Calculated properties

According to HSE06, YCuSe2 [P2/m] has a magnetic moment per atom of 0.00 μ_B/atom. At the r2SCAN level, cubic F3 In1 K1 [No. 225] shows a magnetic moment per atom of 0.00 μ_B/atom. At the B3LYP level, ZnTaO3F [Pc] shows a magnetic moment per atom of 0.00 μ_B/atom. At the PBE level, tetragonal Ir1 O6 Ru2 [No. 136] shows a magnetic moment per atom of 0.00 μ_B/atom. According to PBE, FePdPt [Imm2] has a magnetic moment per atom of 1.22 μ_B/atom. At the r2SCAN+rVV10 level, tetragonal Ag2 Al1 Ga1 Te4 [No. 82] shows a magnetic moment per atom of 0.00 μ_B/atom. At the r2SCAN+rVV10 level, monoclinic Ce1 I2 S1 Se1 [No. 12] shows a magnetic moment per atom of 0.00 μ_B/atom. According to PBE, CuTaW2S6 [P63/mcm] has a magnetic moment per atom of 0.00 μ_B/atom. According to r2SCAN, rhombohedral Nb1 O2 V1 [No. 166] has a magnetic moment per atom of 0.09 μ_B/atom. At the r2SCAN level, monoclinic As3 Li5 Mo1 [No. 12] shows a magnetic moment per atom of 0.00 μ_B/atom. According to r2SCAN+rVV10, Cs2S2O6 [P63mc] has a magnetic moment per atom of 0.00 μ_B/atom. According to r2SCAN+U+rVV10, orthorhombic Br6 Cr1 Mn2 [No. 58] has a magnetic moment per atom of 0.00 μ_B/atom. At the r2SCAN+rVV10 level, orthorhombic KF·2H<sub>2</sub>O [No. 26] shows a magnetic moment per atom of 0.00 μ_B/atom. According to PBE, CsGaS2 [Fddd] has a magnetic moment per atom of 0.00 μ_B/atom. According to r2SCAN, Be11Al2C7 [R3m] has a magnetic moment per atom of 0.00 μ_B/atom. According to r2SCAN+rVV10, hexagonal Mg1 N1 Nb2 [No. 194] has a magnetic moment per atom of 0.00 μ_B/atom.